compound  system  theory  remark  result
gas-phase reaction Pt(CH3)3Cp → Pt(CH3)2 + cyclo[CH(CH3)CHCHCHCH]  -  r2SCAN-D4//PBE0-D3(BJ)  not checked against measurements  reaction enthalpy at 298 K 149.6 kJ/mol
gas-phase reaction Hf(CH3O)3Cp + SiH(NH2)3 → HfH(CH3O)3 + Si(NH2)3(cyclo[CHCHCHCHCH])  second reactant: a molecular model of a hydride on nitride; surface modeled: silicon nitride  PW6B95-D3(BJ)//ωB97X-D3(BJ)  not checked against measurements  enthalpy of reaction at 298 K 150.9 kJ/mol
the gas-phase reaction BCl2(OiPr) → BCl2(OH) + propene  -  CCSD(T)//PBE0-D3(BJ)  not checked against measurements  reaction enthalpy at 298 K 67.0 kJ/mol
gas-phase reaction CH3C(CH2)OH → CH3CCH + H2O  -  r2SCAN-D4//PBE0-D3(BJ)  not checked against measurements  reaction enthalpy at 298 K 137.2 kJ/mol
the gas-phase reaction InH2(OEt) → InH3 + MeCHO  -  ωB97M(2)//PBE0-D3(BJ)  not checked against measurements  reaction enthalpy at 298 K 100.5 kJ/mol
gas-phase reaction WCl6 + H2O → WCl5(OH) + HCl  -  ωB97M(2)//PBE0-D3(BJ)  not checked against measurements  reaction enthalpy at 298 K -12.9 kJ/mol
the gas-phase reaction Y(MeCp)3 + NH3 → Y(MeCp)2(NH2) + MeCpH  -  r2SCAN-D4//PBE0-D3(BJ)  not checked against measurements  reaction enthalpy at 298 K 74.7 kJ/mol
the gas-phase abstraction Mo(N(CH3)2)4 + H → Mo(CH3NCH2)(N(CH3)2)3 + H2  -  PW6B95-D3(BJ)//ωB97X-D3(BJ)  the same calculation in ωB97M-V missed its lab check on transition metals' reaction enthalpies  enthalpy of reaction at 298 K -143.4 kJ/mol
vapor-phase oxidative addition (OA) step Pt(CH$_{3}$)$_{2}$ + CH$_{3}$CH$_{2}$I → Pt(C$_{2}$H$_{5}$)(CH$_{3}$)$_{2}$I  -  PBE0-D3(BJ)//ωB97X-D3(BJ)  the same calculation in ωB97M-V missed its lab check on transition metals' reaction enthalpies  enthalpy of reaction at 298 K -138.7 kJ/mol
gas-phase reaction CH3CH2OH + SiF(OSiH3)3 → HF + Si(OSiH3)3(OCH2CH3)  second reactant: a molecular model of a fluoride; surface modeled: silica  PW6B95-D3(BJ)//ωB97X-D3(BJ)  not checked against measurements  enthalpy of reaction at 298 K 33.8 kJ/mol
homogeneous gas reaction SiH$_{2}$I$_{2}$ + OH → SiHI$_{2}$ + H$_{2}$O (abstraction route)  -  PBE0-D3(BJ)//ωB97X-D3(BJ)  -  enthalpy of reaction at 298 K -133.8 kJ/mol
gas-phase reaction ZnBr2 + HF → ZnFBr + HBr  -  PBE0-D3(BJ)  not checked against measurements  reaction enthalpy at 298 K 79.8 kJ/mol; ΔS(298 K, 1 bar) for the reaction 11 J/(mol K)